Calculated properties

GaN, defect pair of a substitutional fluorine impurity at the nitrogen site and a substitutional manganese impurity at the gallium site, charge -1, spin 5/2, about C1 symmetry, nucleus: Ga with 3 N at 1.96 to 2.03 Å and 1 F at 2.13 Å, 3.17 Å from the atom with the most spin | r2SCAN on HSE06 geometries (remark: the isotropic part lacks core polarization; in a test radical the isotropic part was over 25% off the all-electron value) | Fermi contact term for ⁶⁹Ga 40.6 MHz | ⁶⁹Ga anisotropic hyperfine parameter b (A∥ = a + 2b) 1.54 MHz